Simulation summary

formula; symmetry; method; wavelength at the reflectance minimum [nm]; reflectance at the local minimum of the reflection spectrum [%]
Sc2Au4ZnIn; R-3m; DFT-r2SCAN; 440; 43